DFT results

GGA-PBEsol gives anatase TiO2 with 1 In for Ti and 1 Cl for O in 16 formula units (lowest arrangement found, stress-free, space group Pm, the ideal anatase cell's axes a ≤ b, single domain at 0 K and fixed strain) (remark: the same calculation in r2SCAN+rVV10 missed its lab check; the cell is polar, so this may be a frozen ferroelectric's response) a large-signal ε_r (E ∥ b, ±1 MV/cm) of 90.3, a change in polarization along b on applying 1 MV/cm of 7.90 μC cm⁻² and a stored energy density U under an electric field of 1 MV/cm along b of 3.59 J/cm³. r²SCAN+rVV10 with PBEsol's Born charges and ε∞ gives rock-salt BaO with 2 Mg for Ba in 16 formula units (one quasi-random cell, stress-free, space group Cm, pseudocubic axes a ≤ b ≤ c, single domain at 0 K and fixed strain) (remark: not checked against measurements) a large-signal ε_r (E ∥ b, ±1 MV/cm) of 26.7, a polarisation response to a 1 MV/cm field along b, in the less polarisable sense of 2.24 μC cm⁻², a b-axis energy storage density (ESD) at 1 MV/cm in the stiffer sense of 1.11 J/cm³, an induced polarization ΔP at E = 1 MV/cm in the more polarizable sense of b of 2.30 μC cm⁻² and an energy storage density at 1 MV/cm along b, in the softer direction of 1.15 J/cm³. r²SCAN+rVV10 with PBEsol's Born charges and ε∞ predicts that BaZrO3 (perovskite, 8 f.u.) with 1 In-for-Zr and 1 Ta-for-Zr substitutions (lowest-energy configuration found, zero stress, SG P-1, pseudocubic a ≤ b ≤ c, single-domain, 0 K, strain held fixed) (remark: not checked against measurements; its symmetry isn't settled) has a large-signal ε_r (E ∥ b, ±1 MV/cm) of 52.5, a change in polarization along b on applying 1 MV/cm of 4.56 μC cm⁻² and a stored energy density U under an electric field of 1 MV/cm along b of 2.27 J/cm³. DFT-LDA gives Ba-doped rock-salt CaO (2 Ba replacing Ca in 16 formula units) (one quasi-random cell, stress-free, space group Fmmm, pseudocubic axes a ≤ b ≤ c, single domain at 0 K and fixed strain) (remark: not checked against measurements) a dielectric constant along c between fields of ±1 MV/cm of 28.4, a polarization change ΔP along c under an applied field of 1 MV/cm of 2.42 μC cm⁻² and a c-axis energy storage density (ESD) at 1 MV/cm of 1.21 J/cm³. GGA-PBEsol gives perovskite (SrZrO3)_8 containing 1 substitutional Ge at Zr positions (unstressed P-1 cell, pseudocubic setting a ≤ b ≤ c, monodomain, constant strain, 0 K) (remark: not checked against measurements) a secant permittivity along a between ±1 MV/cm of 42.6, a ΔP_a at E = 1 MV/cm of 3.68 μC cm⁻² and an energy-storage density W at E = 1 MV/cm (E ∥ a) of 1.82 J/cm³. r²SCAN+rVV10 with PBEsol's Born charges and ε∞ predicts that Sb-substituted TiO2 (rutile phase, 4 Sb replacing Ti, 1 Ti vacancy, 12 f.u. cell) (lowest arrangement found, stress-free, space group Pmm2, the ideal rutile cell's axes a ≤ b, single domain at 0 K and fixed strain) (remark: this method missed its lab check; the rutile cell can't hold a distortion that may lower it; the cell is polar, so this may be a frozen ferroelectric's response; undoped rutile TiO2 comes out much too soft) has a large-signal ε_r (E ∥ b, ±1 MV/cm) of 76.3, a change in polarization along b on applying 1 MV/cm of 6.67 μC cm⁻² and a stored energy density U under an electric field of 1 MV/cm along b of 2.77 J/cm³. GGA-PBEsol gives defective SrZrO3 (perovskite, 8 f.u. cell, 1 Zr vacancy + 2 O vacancies) (most stable configuration found, fully relaxed, P1 symmetry, pseudocubic a ≤ b ≤ c, clamped single-domain values at 0 K) (remark: not checked against measurements; the perovskite cell is partly reconstructed) a dielectric constant along c between fields of ±1 MV/cm of 25.3, an electric polarisation induced by a 1 MV/cm field in the less polarisable sense of the c axis of 2.15 μC cm⁻², a stored energy density at 1 MV/cm along c (stiffer field polarity) of 1.07 J/cm³, an induced polarization P_ind at E = 1 MV/cm (along c, softer polarity) of 2.16 μC cm⁻² and a c-axis energy storage density (ESD) at 1 MV/cm for the softer polarity of 1.08 J/cm³. GGA-PBEsol gives perovskite SrZrO3 with 1 Zn for Sr in 8 formula units (stress-free, space group Pm, pseudocubic axes a ≤ b ≤ c, single domain at 0 K and fixed strain) (remark: not checked against measurements; the cell is polar, so this may be a frozen ferroelectric's response) a secant permittivity along a between ±1 MV/cm of 33.1, an a-axis polarisation induced by a field of 1 MV/cm in the less polarisable sense of 2.83 μC cm⁻² and an energy storage density at 1 MV/cm along the a axis, in the stiffer sense of 1.42 J/cm³.